Crystal	Space group	Method	Volume [Å³ per atom]
rhombohedral RhCu2Al4	R-3m, no. 166	PBEsol	14
cubic Sr2Ir	Fm-3m, no. 225	PBEsol	30